1. Y2CuZnAs2O2 (P-4m2), neutral zinc vacancy, pure-element reservoirs, 32-atom supercell: HSE06 (remark: doubtful: it includes the strain energy of another functional's geometry) defect formation enthalpy ΔHf 2.37 eV